1. an extra C atom in amorphous WN, in one cell, at the highest saddle of the easiest endless path, with nearby atoms N 1.81, W 2.02, W 2.06, W 2.08, W 2.14, W 2.28 Å away, without zero-point energy: PBEsol on rescaled r2SCAN geometries (remark: not checked against measurements; a most stable site has a host atom moved to another place, and a lower one may have been missed; an unconverged hop may be higher; for H in metallic glasses such barriers are mostly above the measured ones; a learned potential made the glass) activation energy for diffusion Qd 3.22 eV
2. aqueous ScF2(H2O)-NHSc(OH)2(H2O) + H3PO4 reaction (Sc–N cleavage, ScN cluster model), 3 further explicit waters, etchant at 1 mol/L, a path on which the metal first binds the new group: ωB97M-V/C-PCM//B3LYP-D4 (remark: this method missed its lab check; includes the metal's uptake of water; the metal may hold too few waters; forms with a further bridge, which can be much lower, were left out) ΔGRC relative to isolated reactants (T = 25 °C) -131.5 kJ mol⁻¹, activation free energy from the separated reactants to the first transition state (Sc–O bond formation) at 25 °C -126.1 kJ mol⁻¹, G(intermediate) − G(separated reactants) at 25 °C (bond intact, new non-aqua ligand on the metal) -175.2 kJ mol⁻¹, Gibbs energy of the Sc–N cleavage/H-transfer transition state TS2 at 25 °C relative to the reactants at infinite separation -108.8 kJ mol⁻¹, G_rel of the product complex (25 °C, reference: infinitely separated reactants) -213.6 kJ mol⁻¹
3. α-cristobalite SiO2(101) with a single-silanol density of 4.9 nm⁻², gain peak (mostly the O-H stretch of hydrogen-bonded OH bonded to Si; the lower in wavenumber of 2 such) in the infrared difference spectrum (after less before, reacting groups only, field normal to the surface, 20 cm-1 line width) of the step Hf-O-H* + ZnEt2 → Hf-O-ZnEt* + C2H6 (earlier: HfCl4 binds at O-H and loses Cl as HCl, then H2O replaces the grafted group's Cl with OH, releasing HCl (three times)), 1.6 nm² cell: r2SCAN+rVV10 (remark: such values missed their lab check in r2SCAN+rVV10; the product may have lower forms) band position (harmonic approximation) 2945 cm⁻¹
4. amorphous gallium-zinc oxide (1:2 Ga:Zn), O atom (neighbours Zn at 1.95 Å (which has 4 O), Zn at 1.95 Å (4 O), Zn at 1.99 Å (3 O), Zn at 2.06 Å (4 O); 2.98 Å from the defect) at an O vacancy (charge 0; the missing O was bonded to 1 Ga and 2 Zn; nearest metals Zn at 1.3 Å, Ga at 1.6 Å, Zn at 1.7 Å, Zn at 3.4 Å and Ga at 3.5 Å), 1 eV broadening, energy scale calibrated to ZnO's measured peak: r2SCAN with a full core hole (remark: not checked against measurements; a learned potential made the glass) σ_peak (O K-edge absorption, 1st of 3 peaks) 0.90 Mb, σ_peak (O K-edge, 2nd of 3 peaks) 0.72 Mb, O K-edge XAS peak height (absolute cross section, 3rd of 3 peaks) 0.62 Mb